Computed values

* Br4 In1 Rb1 Tl2 (P2/m): HSE06 calculated largest eigenvalue gap in the neighborhood of the Fermi level 2.448 eV, calculated HOMO-LUMO gap 2.448 eV